Simulation summary

crystal  system  theory  remark  surface energy (mean of both faces, relative to the crystal and free H2O at 0 K) [J/m2]  energy change from the bare film (per H2O taken up, negative if favorable) [eV]
slab model of the monoclinic Hf0.5Zr0.5O2 (-111) surface (P21/c, free-standing, 5 cation layers)  cations ordered in alternating Hf and Zr planes, 5 H2O per surface, in-plane cell area 44 Å²  r²SCAN+rVV10  this method missed its lab check  -0.7  -1.165